rev-vdW-DF2 gives P₄S₅ (tetraphosphorus pentasulfide) (space group P2₁/m, no. 11) ([100], [010] shear strain component = +1.8%) (remark: doubtful) an average electron effective mass of 0.85 mₑ.